Computed values

| Formula | Space group | System | Functional | Remark | Log10 of the vacancies per host atom needed to trap half of the N (100 °C) | Log10 of the vacancies per host atom needed to trap half of the N (400 °C) | Log10 of the vacancies per host atom needed to trap half of the N (800 °C) |
|---|---|---|---|---|---|---|---|
| NbC | Fm-3m | N trapped at a vacancy of C | r2SCAN+rVV10 on rescaled r2SCAN geometries | not checked against measurements | -66.6 | -36.5 | -22.5 |